DFT results

Formula, Space group, System, Theory, Remark, Result
ruthenium (Ru), "P6₃/mmc, No. 194", "isolated 0.41 nm thick (112̄0) slab, 3 atomic layers, 300 K, current along [1-100]", DFT-r2SCAN, "not checked against measurements; magnetic here, unlike the bulk, perhaps spuriously; functionals differ widely on its moments; very sensitive to the Fermi level", ballistic conductance per width G/W at -0.2 eV relative to the Fermi level 3.35 G₀/nm; ballistic conductance per width G/W at -0.1 eV relative to the Fermi level 3.30 G₀/nm; ballistic conductance per width G/W at +0.1 eV relative to the Fermi level 5.24 G₀/nm; ballistic conductance per width G/W at +0.2 eV relative to the Fermi level 6.60 G₀/nm
"Mg and Zr co-doped wurtzite AlN (8.33% and 8.33% of cation sites, respectively)", -, "(0001) film at -1% biaxial strain, one quasi-random Al40Mg4Zr4N48 cell, single domain", DFT-PBEsol, not checked against measurements, stiffness matrix element C11 342 GPa; stiffness matrix element C12 149 GPa; stiffness matrix element C13 117 GPa; stiffness matrix element C33 304 GPa; stiffness matrix element C44 93 GPa
gas-phase EI fragmentation TaCl₂(NH₂) + e⁻ → [TaCl(NH₂)]⁺ + Cl + 2e⁻, -, -, CCSD(T)//ωB97X-D3(BJ), not checked against measurements; a ground state's spin is unsure, thermochemical onset at 0 K 12.05 eV
α-quartz SiO2, P3221, "F on O's site next to Sn on Si's site, charge 0, spin 1/2, about C1 symmetry, nucleus: O with 2 Si at 1.62 to 1.63 Å, 3.15 Å from the atom with the most spin", DD-PBE0 on HSE06 geometries, -, isotropic part of the ¹⁷O hyperfine tensor -20.2 MHz; b(¹⁷O) in A∥ = a + 2b -3.36 MHz; quadrupolar coupling constant χ of oxygen-17 -5.43 MHz; Voronoi spin population of the atom 0.040 electrons
bare W(110) slab, -, "reaction Ru(EtCp)2 → Ru(EtCp)* + EtCp* (Ru(EtCp)2 = bis(ethylcyclopentadienyl)ruthenium) at a full inhibitor layer of butanal (bound by butanal → C4H7O* + ½ H2; 4.0 per nm²), 1.48 nm² cell, gas at 10 Pa", transition-state theory on r2SCAN+rVV10, "not checked against measurements; from a constrained structure, not a true saddle; the final products' energy is unknown; the inhibitors move aside, over an unknown barrier; with estimated vibrations", "log10 of the net rate per site in s⁻¹ at 150 °C, for this reaction in the absence of competing ones -59.6; log10 of the net rate per site in s⁻¹ at 250 °C, for this reaction in the absence of competing ones -48.6; log10 of the net rate per site in s⁻¹ at 350 °C, for this reaction in the absence of competing ones -41.0"
"aqueous Al(OH)₂(H₂O)-NHAl(OH)₂(H₂O) + HF reaction (Al–N cleavage, AlN cluster model)", -, "3 further explicit waters, etchant at 1 mol/L, a path on which the metal first binds the new group", ωB97M-V/SMD//B3LYP-D4, "this method missed its lab check; includes the metal's uptake of water; the metal may hold too few waters; forms with a further bridge, which can be much lower, were left out", "Gibbs energy change ΔG for forming the prereaction complex from the separated reactants at 25 °C -8.3 kJ mol⁻¹; Gibbs free energy of the first transition state (Al-F bond formation and H transfer) relative to the separated reactants at 25 °C 11.1 kJ mol⁻¹; ΔG(separated reactants → intermediate) at 25 °C, with the bond still intact and a new ligand other than water on the metal -42.5 kJ mol⁻¹; ΔG of TS2 vs. separated reactants (Al–N cleavage, 25 °C) 3.2 kJ mol⁻¹; Gibbs free energy change from the separated reactants to the product complex at 25 °C -78.4 kJ mol⁻¹"
gas-phase ion-pair formation e⁻ + InCl3(NCMe) → InCl2(NCMe)⁺ + Cl⁻ + e⁻, -, NCMe: acetonitrile, PBE0-D3(BJ)//ωB97X-D3(BJ), not checked against measurements, thermochemical onset at 0 K 7.04 eV
gaseous InCl(OEt), -, name: chloro(ethoxo)indium, ωB97M-V//ωB97X-D3(BJ), not checked against measurements; the ion is at best metastable, adiabatic ionization energy 7.53 eV
non-crystalline In–Ga–Zn oxide with [In]:[Ga]:[Zn] = 4:2:3, -, "O atom (bonded to 1 In, 1 Ga and 1 Zn; 3.06 Å from the defect) at interstitial H (charge -1; as H on metal; nearest metals In at 1.9 Å, Ga at 2.0 Å, Ga at 2.1 Å, Ga at 2.8 Å and Zn at 3.4 Å)", LAK on r2SCAN geometries, such values missed their lab check; a learned potential made the glass; usually not the lowest form at this charge, ¹⁷O QCC (C_Q) 4.55 MHz
rutile TiO2 with 3 Sc for Ti and 1 interstitial Sc in 12 formula units, -, "lowest arrangement found, stress-free, space group P1, the ideal rutile cell's axes a ≤ b, single domain at 0 K and fixed strain", r2SCAN+rVV10 with PBEsol's Born charges and ε∞, this method missed its lab check; the rutile cell can't hold a distortion that may lower it; undoped rutile TiO2 comes out much too soft, minimum principal static relative permittivity 43.0; intermediate principal static dielectric constant 49.5; static dielectric constant κ along the highest-permittivity principal axis 88.8
electron-induced dipolar dissociation of gaseous VOBr₂ into Br⁻ and VOBr⁺, -, -, PBE0-D3(BJ)//ωB97X-D3(BJ), not checked against measurements, thermochemical onset at 0 K 8.82 eV
"amorphous Si₃N₄ film surface with NH₂ and NH site densities of 4.3 and 4.3 nm⁻², respectively", -, "reaction N-H* + WF6 → N-WF5* + HF at a full inhibitor layer of acetic acid (bound by AcOH + NH2* → C2H3O2* + NH3; 4.3 per nm²), less one molecule per cell,, 1.16 nm² cell, gas at 10 Pa", transition-state theory on optB88-vdW//r2SCAN+rVV10, not checked against measurements; its edge-sharing tetrahedra may be unusually reactive; one patch of a glass that a learned potential made; the slab has a lower form; with estimated vibrations, "log10 of the net rate per site in s⁻¹ at 250 °C, for this reaction in the absence of competing ones -5.1; log10 of the net rate per site in s⁻¹ at 400 °C, for this reaction in the absence of competing ones -4.0; log10 of the net rate per site in s⁻¹ at 550 °C, for this reaction in the absence of competing ones -3.3"
decomposition Al(C₂H₅)₃Br* → Al(C₂H₅)₃* + Br* over Al-terminated γ-TiAl(110), -, -, optB88-vdW//rev-vdW-DF2, this method puts whole depositions too far uphill, "reaction energy relative to isolated adsorbed species, without coadsorbate interactions 0.04 eV"
otherwise clean Ge(001)-(2×1) surface, -, "reaction Cl* + H* → HCl(g) (recombinative desorption) at the two atoms of one dimer (Ge-Cl and Sn-H), 2.56 nm² cell", transition-state theory on RPBE//r2SCAN+rVV10, r2SCAN+rVV10 missed its lab check on barriers; the products lie above the transition state, lg(k/s⁻¹) at 300 °C 2.3; lg(k/s⁻¹) at 400 °C 3.9; lg(k/s⁻¹) at 500 °C 5.1
rock salt GaN with Ca on 6.25% of the cation sites and compensating vacancies on 2.08% of the N sites, -, "stress-free, one quasi-random Ga45Ca3N47 cell", r2SCAN+rVV10, the same calculation in HSE06 missed its lab check, computed bandgap energy (counting any defect levels) 1.62 eV
gaseous VOF2⁻, -, "triplet, anion of: difluorooxovanadium", ωB97X-D3(BJ), -, "harm. freq. (mode 1/6, ascending) 174 cm⁻¹; harm. freq. (mode 2/6, ascending) 176 cm⁻¹; harm. freq. (mode 3/6, ascending) 221 cm⁻¹; harm. freq. (mode 4/6, ascending) 541 cm⁻¹; harm. freq. (mode 5/6, ascending) 581 cm⁻¹; harm. freq. (mode 6/6, ascending) 1002 cm⁻¹"